MoSi2 (C11b) (211) twin boundary with Cl on Si sites (solute on the most highly compressed Si site, 0.85 nm² of boundary per solute atom) was studied in r²SCAN (remark: not checked against measurements), where its E_seg relative to a substitutional site in bulk MoSi2 (negative if bound) equals -0.73 eV.